crystal & symmetry & theory & average Bader volume of Ta [Å3] & average Bader volume of Cu [Å3] & average Bader volume of Ge [Å3] \\
\hline
Ta5Cu4Ge4 & I4/m & r2SCAN & 15.6 & 12.0 & 16.7 \\